DFT results

- bare Cu(100), ordered monolayer of the thiol C2H6S (R-SH → RS* + ½ H2, R = ethyl), 4.51 molecules per nm², 2 per cell: BEEF-vdW on rev-vdW-DF2 geometries (remark: not checked against measurements; without the metal adatoms that real thiolates bind) SAM formation energy per molecule vs the unfunctionalized surface and gas-phase precursor (negative if exothermic) -1.12 eV